First-principles data

According to RPBE on rescaled r2SCAN geometries, a substrate-free layer, 0.67 nm thick, parallel to the (111) plane of Ir [Fm-3m] (3-atomic-layer slab, ordered Cl adsorption on the top side at a coverage of 7.8 × 10¹⁴ atoms/cm²) (remark: not checked against measurements; the adsorbed atoms are so close that they probably repel and overlap) has an adsorption energy per Cl atom (against ½ Cl2, negative if bound, without zero-point energy) of -0.85 eV.